RPBE at r²SCAN's lattice predicts that the P-Si pair (PSi–SiHf) in hafnon (hafnium(IV) silicate) (charge +1, Cs symmetry, local vibrational mode: the highest of 2) (remark: its lab check passed, but had no case like this; the structure may be metastable in r2SCAN; may lie within the host's longitudinal optical band) has a harmonic wavenumber ν̃ of 1152 1/cm.